With LAK on r2SCAN geometries, we obtain for 4H-SiC (P63mc) with Ge on 6.25% of the C sites (3.0×10²¹ cm⁻³) (periodic array of neutral dopants, site beside 4 Si (hexagonal), at the undoped r2SCAN lattice, site symmetry 3m, no spin-orbit coupling) (remark: not checked against measurements; another form is close in energy, and other methods may prefer it; the valence band edge is ill-defined) a theoretical mean energy of the lowest impurity band in the gap (above the valence band edge) of 0.23 eV, a theoretical bottom of the lowest impurity band in the gap (above the valence band edge) of -0.16 eV, a theoretical top of the lowest impurity band in the gap (above the valence band edge) of 1.56 eV, a filling of the lowest impurity band in the gap of 100 %, a share on Ge of the lowest impurity band in the gap of 30 % and a share on Ge's neighbors of the lowest impurity band in the gap of 22 %.